Calculations on cubic cobalt monogermanide (+1.5% biaxial strain in (111), no Poisson relaxation) with PET-OMat-S (machine-learned potential) yield an energy relative to the unstrained cell of 5.714 meV/atom and a mean in-plane stress, positive in tension of 4.708 GPa.

With r2SCAN+D4, we obtain for aluminium tetraoxycarbide (space group Cmc2₁) (+1% axial strain in the [001] direction) an energy relative to the unstrained cell of 0.519 meV/atom and a uniaxial stress, positive in tension of 1.666 GPa.

With PET-OMat-S (machine-learned potential), we obtain for In₇PAs₄Sb₂ (space group R3m) ((101̄0) biaxial strain, ε = +1.5%) an energy relative to the unstrained cell of 3.571 meV/atom and a mean in-plane stress, positive in tension of 1.218 GPa.

Calculations on In₆TaVO₈ (space group Pmm2) ((001) biaxial strain, ε = -0.8%) with r²SCAN yield an energy relative to the unstrained cell of 0.567 meV/atom and a mean in-plane stress, positive in tension of -0.527 GPa.

With PET-MAD-S 1.6 (machine-learned potential), we obtain for NbCo₂NiSi₅ (space group P3m1) (+0.5% axial strain in the [11̄00] direction) an energy relative to the unstrained cell of 0.259 meV/atom and a uniaxial stress, positive in tension of 1.191 GPa.

With GGA-PBEsol, we obtain for Au₂CuSn₄ (space group C2/m) ((010) biaxial strain, ε = +4.5%) (remark: doubtful) an energy relative to the unstrained cell of 22.29 meV/atom.

Calculations on CoPtAl₂ (space group P2₁) (+0.75% axial strain in the [100] direction) with HSE (remark: doubtful) yield an energy relative to the unstrained cell of 0.575 meV/atom and a uniaxial stress, positive in tension of 1.808 GPa.

Calculations on BeCu2GeS4 (space group I-4) (-1.5% biaxial strain in the (001) plane) with PET-OMat-S+D3(BJ) (machine-learned potential) yield an energy relative to the unstrained cell of 2.827 meV/atom and a mean in-plane stress, positive in tension of -1.817 GPa.

Calculations on Zr4Pd5In (space group P4/mmm) (+2% uniaxial strain along [110]) with MACE-MPA-0 (machine-learned potential) yield an energy relative to the unstrained cell of 1.584 meV/atom and a uniaxial stress, positive in tension of 1.362 GPa.

With r²SCAN, we obtain for sodium metaniobate (space group P4mm) (applied [001]–[110] shear of +5.4%) an energy relative to the unstrained cell of 5.516 meV/atom and a shear stress of 3.011 GPa.

With r2SCAN+rVV10, we obtain for O1-nickel(IV) oxide (space group P3̄m1) (ε = +1.6% along [11̄00], all other strain components zero) an energy relative to the unstrained cell of 2.670 meV/atom and a uniaxial stress, positive in tension of 6.252 GPa.

With PET-OMAD-S (machine-learned potential), we obtain for Nb₈Au (space group I4/mmm) ((001) biaxial strain, ε = -2%) an energy relative to the unstrained cell of 8.497 meV/atom and a mean in-plane stress, positive in tension of -4.074 GPa.

With MACE-MPA-0 (machine-learned potential), we obtain for Mg₄S₂SeTe (space group P3m1) ((0001) biaxial strain, ε = -1%) an energy relative to the unstrained cell of 1.222 meV/atom and a mean in-plane stress, positive in tension of -0.730 GPa.

With GFN1-xTB (tight binding), we obtain for RhCu₇ (space group Fm3̄m) ((001) biaxial strain, ε = -1%) an energy relative to the unstrained cell of 0.386 meV/atom and a mean in-plane stress, positive in tension of -0.769 GPa.

With EAM (force field), we obtain for TiMo3 (space group Fm-3m) (+3% biaxial strain in the (111) plane, other dimensions held) an energy relative to the unstrained cell of 40.22 meV/atom and a mean in-plane stress, positive in tension of 12.42 GPa.

Calculations on 1T-palladium diselenide (+2% axial strain in the [11̄00] direction) with PET-OMat-S (machine-learned potential) yield an energy relative to the unstrained cell of 2.170 meV/atom and a uniaxial stress, positive in tension of 1.818 GPa.

With r2SCAN+D3(BJ), we obtain for C10H4Cl5NO2S (space group P-1) (-2% uniaxial strain along [001]) an energy relative to the unstrained cell of 0.190 meV/atom and a uniaxial stress, positive in tension of -0.193 GPa.

With PET-MAD-S 1.6 (machine-learned potential), we obtain for CoNi2CuSn4 (space group P3m1) (+2.25% shear strain between [0001] and [11-20]) an energy relative to the unstrained cell of 1.932 meV/atom and a shear stress of 1.599 GPa.

Calculations on C₁₀H₁₈Br₂N₄S₂Sn (space group P1̄) (+2.4% axial strain in the [010] direction) with PET-MAD-S 1.6+D3(BJ) (machine-learned potential) (remark: doubtful: the cells may differ in a second way, such as a distortion that only some of them made, so their differences needn't come from the stated change) yield an energy relative to the unstrained cell of -0.010 meV/atom.

Calculations on a two-dimensional (2D) nanosheet of argentous fluoride (biaxially strained in plane by -2%) with r²SCAN yield an energy relative to the unstrained cell of 4.978 meV/atom and a mean in-plane stress, positive in tension of -0.980 N/m.

Calculations on Hg₄ZnSe₄Te (space group Imm2) ((001) biaxial strain, ε = -1%) with GGA-PBEsol yield an energy relative to the unstrained cell of 0.787 meV/atom and a mean in-plane stress, positive in tension of -0.420 GPa.

With PET-OMat-S (machine-learned potential), we obtain for Ba2IrO4 (space group I4/mmm) (+2% biaxial strain in the (001) plane, other dimensions held) an energy relative to the unstrained cell of 9.634 meV/atom and a mean in-plane stress, positive in tension of 4.495 GPa.

Calculations on YSc₄Ir₅ (space group P4/mmm) (+2.4% biaxial strain in (001), no Poisson relaxation) with GGA-PBEsol (remark: doubtful: the k-mesh, or the interpolation on it, may be too coarse) yield an energy relative to the unstrained cell of 22.30 meV/atom and a mean in-plane stress, positive in tension of 8.483 GPa.

Calculations on Sn₅S₂SeTe₂ (space group R3̄m) ((0001) biaxial strain, ε = -0.8%) with GGA-PBEsol yield an energy relative to the unstrained cell of 0.852 meV/atom and a mean in-plane stress, positive in tension of -0.610 GPa.